Calculated properties

With the study of adsorption in BEEF-vdW (on RPBE's structures), we obtain for the (101) surface plane of NiRhY3 [P2_1/m] (slab: large) a σ_BEEF-vdW(ΔE_ads(H)) of 0.12 eV.
With r²SCAN, we obtain for the (120) surface plane of Cd4S5Zn [I-4] an IP of 6.22 eV.
With r²SCAN, we obtain for the (110) surface plane of AlCu8Si2 [Immm] a specific surface energy of 1.40 J m⁻².
With r2SCAN+rVV10, we obtain for the (0001) surface of CsDyS2 [P63/mmc] (remark: 4f levels left out) an electron affinity (semilocal DFT) of -0.45 eV and an ionisation potential from a semi-local functional of 2.03 eV.
Calculations on Os_Ga in AlGaSe3 [Cc] with the study of a defect in HSE06 (in r2SCAN+rVV10's lattice) yield a HSE06 donor charge transition level below the conduction band minimum of 1.55 eV, an acceptor transition level of the defect above the valence band maximum (HSE06) of 1.71 eV and a depth of the deepest CTL from the closest band edge (HSE06 hybrid functional) of 0.98 eV.
With HSE06+D3, we obtain for Bi2CdS4 [R-3m] a heat of formation of -0.48 eV atom⁻¹.
Calculations on C27OTa18Zr18 [C2/m] (no spin) with r²SCAN yield a theoretical energy gap of 0.00 eV.
With a search for hops corrected in HSE06 (with a learned potential, which alone relaxed some or all structures), we obtain for perovskite calcium titanate [Pnma] (remark: here with no correction for the supercell's size) a HSE06 migration energy for three-dimensional vacancy-mediated O diffusion of 0.34 eV.